Calculated properties

alpha-Al2O3 (R-3c), Hf on Al's site next to Y on Al's site, charge -1, atom: Y with 6 O at 2.08 to 2.36 Å, part of the defect by HSE06 ΔSCF on r2SCAN geometries (remark: such values missed their lab check, which had only other elements) -> Y 3d core-level binding energy shift relative to substitutional Y on the Al site in charge state 0 -1.85 eV
bare AlN(10-10) surface, ordered monolayer of the thiol C7H8S (R-SH → RS* + H*, R = benzyl, H* on a surface anion), 2.59 molecules per nm², 2 per cell by rev-vdW-DF2 -> mean count of surface attachment bonds 1.5 per molecule, average S(molecule)–Al(surface) bond distance 2.42 Å
clean (111) surface of rhodium, surface Rh atom (bonded to 9 Rh, and to N of the adsorbate; 0.1 Å above the adsorbate-free surface's top heavy atom) beside the adsorbed product of the step NH3 → NH2* + H* (NH3 dissociates at a bond to H), coverage 1.01 per nm² by PBEsol ΔSCF on r2SCAN+rVV10 geometries (remark: the product may have lower forms) -> Rh 3d5/2 binding energy (referenced to the Fermi level, calibrated to one measured line) 307.19 eV, Rh 3d5/2 binding energy shift relative to the substrate peak -0.03 eV
(100)-oriented Si0.5Ge0.5 in the 2×1 dimer reconstruction with one chemisorbed H at every dimer atom, surface Si atom (bonded to 3 Ge, and to W of the adsorbate; 0.1 Å below the adsorbate-free surface's top heavy atom) beside the adsorbed product of the step Si-H* + WF6 → Si-WF5* + HF, coverage 0.82 per nm² by r2SCAN on r2SCAN+rVV10 geometries (remark: one random arrangement of the alloy; the product may have lower forms; less sure, as electrons probably drifted into a level that the hole pulls down) -> Bader charge on core-ionised Si, counting the hole's positive charge -0.54 e
Ta2C (tantalum hemicarbide) (P-3m1), vacancy-mediated Zr diffusion, on Ta's site, paired with a vacancy of Ta by DFT (r2SCAN) (remark: this method missed its lab check) -> diffusion activation energy at constant vacancy concentration 3.27 eV
Si (silicon), Fe–C complex (Fe(i)–C(Si)), net spin 3 μB at charge +1 and 2 μB at charge 0, in a metastable form at charge 0 by DFT (r2SCAN) (remark: the pair isn't bound at some charges; such energies were too low in their lab check) -> vertical emission energy for radiative electron capture at charge state +1 0.20 eV, E_abs for electron photoemission to the conduction band from q = 0 (vertical) 0.41 eV, vertical photoluminescence energy for hole capture at charge 0 0.36 eV, E_opt (vertical), hole photoionization to the valence band from charge +1 0.57 eV
α-cristobalite SiO2(101) surface with a single-silanol density of 4.9 nm⁻², reaction O-Ru(C5H5)* + O3 → O-Ru(C5H5O3)* (oxidant's insertion; following O-H* + RuCp2 → O-Ru(C5H5)* + CpH; the grafted Ru is bonded to one O and one OH of the surface), 1.63 nm² cell by RPBE//r2SCAN+rVV10 (remark: not checked against measurements) -> product energy referenced to the separated reactants -0.24 eV
aqueous-phase scission of the molybdenum–oxygen bond in MoO2(OH)-OMoO2OH (a molecular model for MoO3) by NH3, 3 further explicit waters, etchant at 1 mol/L, a path on which the metal first binds the new group by ωB97M-V/SMD//B3LYP-D4 (remark: this method missed its lab check; includes the metal's uptake of water; the metal may hold too few waters; forms with a further bridge, which can be much lower, were left out) -> E_el(TS1) − E_el(separated reactants) for Mo–N bond formation with H transfer -72.5 kJ/mol, E_el(intermediate) − E_el(separated reactants) with the bond intact and a new non-H2O ligand on the metal -125.7 kJ/mol, electronic energy of the product complex relative to the isolated reactants -96.5 kJ/mol